We ran DFT (LDA) on ScAgTe2 in P-421m and found that its energy of formation is -0.8 eV per atom.
When InGa4N3Sb2 in R3m is calculated with DFT (PBEsol), the energy of formation is 0.0 eV per atom.
When VWCN in Pm is calculated with DFT (LDA) (remark: doubtful: it includes the strain energy of another functional's geometry), the energy of formation is -0.8 eV per atom.
When PbSTe in P6_3mc is calculated with rVV10, the energy of formation is -0.1 eV per atom.
We ran DFT (PBEsol) on MgBeGe2As4 in I-4 and found that its energy of formation is -0.2 eV per atom.
When Cu4AlGaS6 in Cm is calculated with DFT (PBEsol), the energy of formation is -0.6 eV per atom.
We ran TPSS on Sc2RuAl in Fm-3m and found that its energy of formation is -0.5 eV per atom.
We ran MS2 on ordered SrSe0.25Te0.75 in Cmmm (remark: doubtful: it includes the strain energy of another functional's geometry) and found that its energy of formation is -1.9 eV per atom.
When YSn2N3 in I4/mmm is calculated with DFT (r2SCAN), the energy of formation is -0.2 eV per atom.
When MgZnSi2P4 in Cm is calculated with DFT (PBEsol), the energy of formation is -0.3 eV per atom.
We ran WC on SrLuCuS3 in Cmcm (remark: doubtful: it includes the strain energy of another functional's geometry) and found that its energy of formation is -1.8 eV per atom.
When CdGePBi in I2_12_12_1 is calculated with r2SCAN+rVV10, the energy of formation is 0.1 eV per atom.
We ran DFT (r2SCAN) on FeVF6 in Fm-3m (remark: not the ground state) and found that its energy of formation is -2.9 eV per atom.
We ran MACE-MPA-0 (machine-learned potential) on BaLa2Ga3 in P4/mmm and found that its energy of formation is -0.5 eV per atom.
When Ba2Al3NiGe4 in C222 is calculated with DFT (PBEsol), the energy of formation is -0.4 eV per atom.
We ran DFT (PBEsol) on RbKAuBi in P2_1/m and found that its energy of formation is -0.4 eV per atom.